Computed values

* trigonal Sn2HfS2Se4 [P3m1]: optB88-vdW conduction-band effective mass 0.43 m_0
* tetragonal TaRh2Cu [P4/mmm]: PET-OMat-S (machine-learned potential) bulk elastic modulus 226 GPa